Task: estimate the r²SCAN+rVV10 result for the reaction HCl(g) → HCl(surface, split or whole) on initially bare hexagonal La2O3(0001) after adsorption of 3.3 HCl per nm² (surface area of 1.20 nm² per cell) (remark: not checked against measurements; a rebuilt layer, which a real surface needn't reach).
Answer: mean energy of reaction for building up this coverage from zero -2.36 eV and interval-averaged reaction energy (coverage from 1.7/nm² to the current coverage) -2.62 eV